| compound | space group | theory | result | expt. |
|---|---|---|---|---|
| rock-salt titanium(IV) carbide | #225 | r²SCAN | calculated density 4.91 g/cc; energy above the convex hull of competing phases -48 meV atom⁻¹; cohesive energy per atom 7.13 eV atom⁻¹; D(E$_{F}$) 0.12 per eV per atom | density = 4.93 g/cm³ (cubic, 293 K), cohesive energy = 7.33 eV per atom (NaCl type) |
| tetragonal MgNaAs | #129 | r²SCAN | calculated density 2.96 g/cc; energy above the convex hull of competing phases -96 meV atom⁻¹; cohesive energy per atom 2.68 eV atom⁻¹ | - |
| tetragonal MnMg$_{4}$Te$_{5}$ | #82 | r²SCAN+rVV10 | calculated density 3.98 g/cc; energy above the convex hull of competing phases 11 meV atom⁻¹; cohesive energy per atom 3.24 eV atom⁻¹ | - |
| LSO (lutetium monosilicate) | - | r²SCAN | calculated density 7.42 g/cc; energy above the convex hull of competing phases -10 meV atom⁻¹; cohesive energy per atom 7.06 eV atom⁻¹ | density = 7.4 g/cm³ |
| triclinic Sn$_{2}$Li$_{6}$O$_{7}$ | #2 | r²SCAN | calculated density 4.23 g/cc; energy above the convex hull of competing phases 11 meV atom⁻¹; cohesive energy per atom 4.41 eV atom⁻¹ | - |
| tetragonal HgMgSi$_{2}$As$_{4}$ | #82 | r²SCAN | calculated density 5.09 g/cc; energy above the convex hull of competing phases 17 meV atom⁻¹; cohesive energy per atom 3.11 eV atom⁻¹ | - |
| BaAl(BO3)F2 | P-62c | r²SCAN | calculated density 4.47 g/cc; energy above the convex hull of competing phases -21 meV atom⁻¹; cohesive energy per atom 6.21 eV atom⁻¹ | - |
| Zr2TcIn | P4/mmm | r²SCAN | calculated density 8.22 g/cc; energy above the convex hull of competing phases -9 meV atom⁻¹; cohesive energy per atom 5.46 eV atom⁻¹; D(E$_{F}$) 0.26 per eV per atom | - |
| β-diiron trioxide | - | r²SCAN | calculated density 5.15 g/cc; energy above the convex hull of competing phases 61 meV atom⁻¹; cohesive energy per atom 5.20 eV atom⁻¹ | Fe2O3 (R-3c): cohesive energy = 4.98 eV per atom; Fe2O3 (rhombohedral, R-3c): density = 5.2749 g/cm³ (300 K) |
| tetragonal Fe$_{2}$BaP$_{2}$ | #139 | r²SCAN | calculated density 5.35 g/cc; energy above the convex hull of competing phases -122 meV atom⁻¹; cohesive energy per atom 4.44 eV atom⁻¹; D(E$_{F}$) 0.13 per eV per atom | - |
| hexagonal LiSrPO$_{4}$ (lithium strontium orthophosphate) | #169 | r²SCAN | calculated density 3.55 g/cc; energy above the convex hull of competing phases 13 meV atom⁻¹; cohesive energy per atom 5.52 eV atom⁻¹ | - |
| Heusler InAg$_{2}$Gd | - | r²SCAN | calculated density 9.47 g/cc; energy above the convex hull of competing phases -17 meV atom⁻¹; cohesive energy per atom 3.42 eV atom⁻¹; D(E$_{F}$) 0.33 per eV per atom | - |
| trigonal Co$_{6}$Mn$_{5}$Ge | #164 | r²SCAN | calculated density 8.45 g/cc; energy above the convex hull of competing phases 46 meV atom⁻¹; cohesive energy per atom 4.20 eV atom⁻¹; D(E$_{F}$) 0.56 per eV per atom | - |
| orthorhombic NaMgF$_{3}$ (sodium magnesium trifluoride) | #62 | r²SCAN | calculated density 3.12 g/cc; energy above the convex hull of competing phases -24 meV atom⁻¹; cohesive energy per atom 4.60 eV atom⁻¹ | density = 3.058 g/cm³ (neighborite, X-ray density) |
| trigonal MnCa$_{2}$F$_{6}$ | #164 | r²SCAN+U | calculated density 3.60 g/cc; energy above the convex hull of competing phases 17 meV atom⁻¹ | - |
| monoclinic MgAg$_{2}$SiSe$_{3}$S | #7 | r²SCAN | calculated density 4.59 g/cc; energy above the convex hull of competing phases 24 meV atom⁻¹; cohesive energy per atom 3.50 eV atom⁻¹ | - |
| monoclinic NbCsSBr$_{4}$ | #5 | r²SCAN+rVV10 | calculated density 4.25 g/cc; energy above the convex hull of competing phases 27 meV atom⁻¹; cohesive energy per atom 3.72 eV atom⁻¹ | - |
| rhombohedral Fe$_{2}$MgCu$_{3}$O$_{8}$ | #166 | r²SCAN+U | calculated density 5.29 g/cc; energy above the convex hull of competing phases 60 meV atom⁻¹; D(E$_{F}$) 0.24 per eV per atom | - |
| rhombohedral MnSiF$_{6}$ (manganese fluosilicate) | #148 | r²SCAN+U | calculated density 3.43 g/cc; energy above the convex hull of competing phases -54 meV atom⁻¹ | - |
| Sc2Ni6B | Fm-3m | r²SCAN | calculated density 7.10 g/cc; energy above the convex hull of competing phases -16 meV atom⁻¹; cohesive energy per atom 5.17 eV atom⁻¹; D(E$_{F}$) 0.53 per eV per atom | - |
| SrPd4Si | Pnma | r²SCAN | calculated density 8.12 g/cc; energy above the convex hull of competing phases 27 meV atom⁻¹; cohesive energy per atom 4.50 eV atom⁻¹; D(E$_{F}$) 0.33 per eV per atom | - |
| trigonal AlFe$_{8}$Ta$_{2}$Ti | #156 | r²SCAN | calculated density 9.32 g/cc; energy above the convex hull of competing phases 38 meV atom⁻¹; cohesive energy per atom 5.26 eV atom⁻¹; D(E$_{F}$) 0.64 per eV per atom | - |
| orthorhombic AlMg$_{2}$AgSe$_{4}$ | #31 | r²SCAN | calculated density 4.06 g/cc; energy above the convex hull of competing phases -1 meV atom⁻¹; cohesive energy per atom 3.61 eV atom⁻¹ | - |
| orthorhombic SnPd$_{2}$Ba | #59 | r²SCAN | calculated density 7.49 g/cc; energy above the convex hull of competing phases -34 meV atom⁻¹; cohesive energy per atom 4.11 eV atom⁻¹; D(E$_{F}$) 0.62 per eV per atom | - |
| AsTeBr | C2/m | r²SCAN+rVV10 | calculated density 5.47 g/cc; energy above the convex hull of competing phases 20 meV atom⁻¹; cohesive energy per atom 2.58 eV atom⁻¹ | - |
| monoclinic Cu$_{2}$Ba$_{2}$O$_{3}$ | #12 | r²SCAN | calculated density 5.05 g/cc; energy above the convex hull of competing phases 41 meV atom⁻¹; cohesive energy per atom 4.75 eV atom⁻¹ | - |
| orthorhombic Zn$_{2}$Au$_{4}$Sc$_{3}$ | #38 | r²SCAN | calculated density 10.58 g/cc; energy above the convex hull of competing phases 30 meV atom⁻¹; cohesive energy per atom 3.90 eV atom⁻¹; D(E$_{F}$) 0.69 per eV per atom | - |
| hexagonal TlHf$_{3}$C$_{2}$ | #194 | r²SCAN | calculated density 13.23 g/cc; energy above the convex hull of competing phases -10 meV atom⁻¹; cohesive energy per atom 6.98 eV atom⁻¹; D(E$_{F}$) 0.23 per eV per atom | - |
| rhombohedral BiSbTeSe$_{2}$ | #160 | r²SCAN+rVV10 | calculated density 6.83 g/cc; energy above the convex hull of competing phases -3 meV atom⁻¹; cohesive energy per atom 2.97 eV atom⁻¹ | - |
| hexagonal GaNb$_{3}$C$_{2}$ | #194 | r²SCAN | calculated density 7.73 g/cc; energy above the convex hull of competing phases -11 meV atom⁻¹; cohesive energy per atom 6.87 eV atom⁻¹; D(E$_{F}$) 0.26 per eV per atom | - |
| rhombohedral Ti$_{2}$HfN$_{2}$ | #166 | r²SCAN | calculated density 8.28 g/cc; energy above the convex hull of competing phases 63 meV atom⁻¹; cohesive energy per atom 6.67 eV atom⁻¹; D(E$_{F}$) 0.32 per eV per atom | - |
| hexagonal CuTi$_{5}$Sb$_{3}$ | #193 | r²SCAN | calculated density 7.05 g/cc; energy above the convex hull of competing phases -33 meV atom⁻¹; cohesive energy per atom 4.43 eV atom⁻¹; D(E$_{F}$) 0.53 per eV per atom | - |